Calculated properties

Within AM05+U, Zn₂Hg₂BeTe₅ (No. 160) (remark: doubtful: the gap is so narrow that the bands may be crossed or inverted) is found to have a calculated minimum direct energy gap of 0.133 eV. BaSrPb4Te6 (C2/m) (-3.6% uniaxial strain along [010], other dimensions held) was studied in hybrid DFT (HSE06), where its calculated electronic band gap equals 1.73 eV. VSCl (No. 12) was studied in DFT (LDA), where its average DOS within approximately ±0.2 eV of the Fermi level equals 0.773 states/eV per atom and its largest atomic spin magnetic moment equals 0.000 μ_B. Within DFT (r2SCAN), K2AuCuTe2 (C2/m) is found to have a static relative permittivity of 8.3.